{"formula": "2H-BaNiO3", "sg": "P6_3/mmc, No. 194", "xc": "optB88-vdW", "remark": "doubtful: it includes the strain energy of another functional's geometry", "ΔHf [eV atom⁻¹]": -2.0}
{"formula": "Ba3Ca4", "sg": "I4/mmm, No. 139", "xc": "BEEF-vdW", "remark": "doubtful: it includes the strain energy of another functional's geometry", "ΔHf [eV atom⁻¹]": 0.0}
{"formula": "HfNbSeSTe2", "sg": "P1", "xc": "DFT (LDA)", "remark": "doubtful: it includes the strain energy of another functional's geometry", "ΔHf [eV atom⁻¹]": -1.0}
{"formula": "Mo4ReS9Te", "sg": "Cm, No. 8", "xc": "rVV10", "ΔHf [eV atom⁻¹]": -0.8}
{"formula": "Cs2Li2CdHgSe4", "sg": "C222, No. 21", "xc": "DFT-PBEsol", "ΔHf [eV atom⁻¹]": -1.0}
{"formula": "CsCuBi2S4", "sg": "Cmcm, No. 63", "xc": "hybrid DFT (HSE06)", "ΔHf [eV atom⁻¹]": -0.6}
{"formula": "Sr2LaTe3", "sg": "P-3m1", "xc": "DFT-PBEsol", "ΔHf [eV atom⁻¹]": -1.7}
{"formula": "Sc2Ni6B", "sg": "Fm-3m, No. 225", "xc": "hybrid DFT (HSE06)", "remark": "doubtful: it includes the strain energy of another functional's geometry", "ΔHf [eV atom⁻¹]": -0.5}
{"formula": "AgRa2ReS2O4", "sg": "I4/mmm", "xc": "DFT-PBEsol", "ΔHf [eV atom⁻¹]": -1.5}
{"formula": "PbSnSSe", "sg": "P21/m", "xc": "DFT (r2SCAN)", "ΔHf [eV atom⁻¹]": -0.5}
{"formula": "GeSi3", "sg": "Pmmn, No. 59", "xc": "hybrid DFT (HSE06)", "ΔHf [eV atom⁻¹]": 0.0}
{"formula": "CaIrNiP2", "sg": "I-4m2, No. 119", "xc": "hybrid DFT (HSE06)", "remark": "doubtful: it includes the strain energy of another functional's geometry", "ΔHf [eV atom⁻¹]": -0.8}
{"formula": "K2SnI6", "sg": "P2_1/c, No. 14", "xc": "DFT (r2SCAN)", "ΔHf [eV atom⁻¹]": -1.1}
{"formula": "Mg5AgZn2", "sg": "I4/mcm, No. 140", "xc": "r2SCAN+SOC", "remark": "doubtful: it includes the strain energy of another functional's geometry", "ΔHf [eV atom⁻¹]": -0.1}
{"formula": "Cs3RbPd2Se4", "sg": "Cm, No. 8", "xc": "vdW-DF-cx", "remark": "doubtful: it includes the strain energy of another functional's geometry", "ΔHf [eV atom⁻¹]": -0.9}
{"formula": "HfPt4S4Se6", "sg": "C2/m", "xc": "rVV10", "ΔHf [eV atom⁻¹]": -0.6}
{"formula": "Cd2GeAs4", "sg": "Pnma, No. 62", "xc": "rMS-RPBEl", "remark": "doubtful: it includes the strain energy of another functional's geometry", "ΔHf [eV atom⁻¹]": -0.1}
{"formula": "W2Sn2Te3S5", "sg": "P1, No. 1", "xc": "DFT (LDA)", "remark": "doubtful: it includes the strain energy of another functional's geometry", "ΔHf [eV atom⁻¹]": -0.2}
{"formula": "Sc3Zn7Ga2", "sg": "C2/m, No. 12", "xc": "MACE-MPA-0 (machine-learned potential)", "ΔHf [eV atom⁻¹]": -0.3}
{"formula": "AuAsS4", "sg": "P-1, No. 2", "xc": "TM", "remark": "doubtful: it includes the strain energy of another functional's geometry", "ΔHf [eV atom⁻¹]": 0.0}
{"formula": "Mo3As2P", "sg": "R32", "xc": "DFT (r2SCAN)", "ΔHf [eV atom⁻¹]": -0.4}
{"formula": "Ba2CaUO6", "sg": "P2_1/c, No. 14", "xc": "hybrid DFT (HSE06)", "ΔHf [eV atom⁻¹]": -3.3, "experiment": "Ba2CaUO6 (perovskite type): formation enthalpy -3295.8 kJ/mol (298.15 K, solution calorimetry)"}
{"formula": "FrRbCu2Te2", "sg": "Cm, No. 8", "xc": "hybrid DFT (HSE06)", "ΔHf [eV atom⁻¹]": -0.7}
{"formula": "Sr5Ta4O15", "sg": "P-3m1, No. 164", "xc": "hybrid DFT (HSE06)", "ΔHf [eV atom⁻¹]": -3.2}